First-principles data

With HSE06, we obtain for Mo<sub>6</sub>W<sub>3</sub>NbTa<sub>2</sub>(001) surface [Immm, No. 71] (t<sub>film</sub> = 20.1 Å) (remark: doubtful: it includes the strain energy of another functional's geometry) an E<sub>surf</sub> of 3.3 J m-2.